DFT results

When a substitutional Ag impurity at the Pd site (Ag_Pd) in PdNiGa [P4/nmm] (1 in every 8 substituted) is calculated with SCAN+rVV10 (remark: doubtful: it includes the strain energy of another functional's geometry), the substitution energy is 0.80 eV.
We ran HSE06 on a substitutional Rh impurity at the Ir site (Rh_Ir) in Cs3IrO4 [I4/mmm] (1 in every 4 substituted) (remark: doubtful: it includes the strain energy of another functional's geometry) and found that its substitution energy is 1.42 eV.
When Pb substituting for Ti (site 1 of 7) in Ti7WC6N2 [Pm] (1 in 14) is calculated with PET-OMAD-S (machine-learned potential), the substitution energy is 9.24 eV.
When a substitutional C impurity at the B site (C_B) (site 1 of 2) in Ta2CrB6 [P6/mmm] (1 in every 24 substituted) is calculated with r²SCAN, the substitution energy is 2.98 eV.
When a substitutional Si impurity at the N site (Si_N) in InGaNAs [Pmc21] (1 in every 8 substituted) is calculated with LDA (remark: doubtful: it includes the strain energy of another functional's geometry), the substitution energy is 2.51 eV.
We ran PBEsol on a substitutional Ti impurity at the La site (Ti_La) (site 2 of 2) in La2YScO6 [R3] (1 in every 6 substituted) and found that its substitution energy is 1.37 eV.
We ran MACE-MPA-0 (machine-learned potential) on a substitutional Cl impurity at the Se site (Cl_Se) (next to 6 La) in La4YSe5 [I4/mmm] (1 in every 25 substituted) and found that its substitution energy is 0.69 eV.
When a substitutional Cr impurity at the B site (Cr_B) in cubic BP (1 in every 27 substituted) is calculated with r²SCAN+rVV10, the substitution energy is 3.85 eV.
When Au substituting for Pt in PtPd2Ge4 [R-3m] (1 in 4) is calculated with HSE06 (remark: doubtful: it includes the strain energy of another functional's geometry), the substitution energy is 1.33 eV.
We ran HSE06 on a substitutional Ga impurity at the Zn site (Ga_Zn) in SrPtZn [P63/mmc] (1 in every 8 substituted) (remark: doubtful: it includes the strain energy of another functional's geometry) and found that its substitution energy is -0.43 eV.
When a substitutional Pb impurity at the Sn site (Pb_Sn) in UAu2Sn [R-3m] (1 in every 8 substituted) is calculated with LDA (remark: doubtful: it includes the strain energy of another functional's geometry), the substitution energy is 0.58 eV.
When a substitutional Mo impurity at the Pt site (Mo_Pt) in PtTe [R-3m] (1 in every 14 substituted) is calculated with r²SCAN (remark: doubtful: it includes the strain energy of another functional's geometry), the substitution energy is 1.45 eV.
We ran PBEsol on a substitutional In impurity at the Al site (In_Al) in Y4AlS3 [Cmmm] (1 in every 4 substituted) and found that its substitution energy is -0.11 eV.
We ran PBEsol on a substitutional Ti impurity at the Sc site (Ti_Sc) (13-fold site) in Sc3Ge2 [R-3] (1 in every 18 substituted) and found that its substitution energy is 0.45 eV.
When a substitutional Bi impurity at the As site (Bi_As) in BaHfAs2O8 [P-3] (1 in every 6 substituted) is calculated with SG4, the substitution energy is 3.36 eV.
We ran PBEsol on a substitutional Mg impurity at the Nb site (Mg_Nb) in GdNbO4 [C2/c] (1 in every 4 substituted) and found that its substitution energy is 8.21 eV.